| crystal | case | theory | remark | ZPE correction to the co-adsorption energy of the two molecules in the pre-reaction state [eV] | ΔE_ZPE for the reaction, from isolated reactants to isolated products [eV] |
|---|---|---|---|---|---|
| Si0.5Ge0.5(100)(2×1) with one H per dimer atom | etch step (*Ge)2SiF2 + HF(g) + H2O(g) → (*Ge)SiF3 + *GeH + H2O(g) (HF breaking the Si-Ge back bond, with H2O as the proton's relay; once the site has reacted with 1 HF), initial Si site coordination: 2 F at 1.60/1.60 Å + 2 Ge at 2.37/2.37 Å, A_cell = 1.22 nm² | r2SCAN+rVV10 | one random arrangement of the alloy | 0.16 | 0.02 |